- MgO [Fm-3m], interstitial B: DFT-HSE06 (remark: a lower state may be missing; the host's gap may be too narrow; this method missed its lab check) E(3+/0) - E_VBM 4.61 eV, E_CBM - E(3+/0) 1.93 eV, E(0/-) - E_VBM 5.25 eV, E_CBM - E(0/-) 1.29 eV